When Mo5W3 (space group P4/mmm) (on the lattice of Ta5W3) is calculated with r2SCAN, the electrical resistivity at 300 K is 8.8 μΩ·cm.
When Cd2 Ge1 Se4 (space group I-42m, tetragonal) (+2.4% biaxial (001) strain at constant perpendicular cell length) is calculated with r2SCAN (remark: without LO-TO splitting), the highest optical phonon frequency at Γ is 275 cm-1.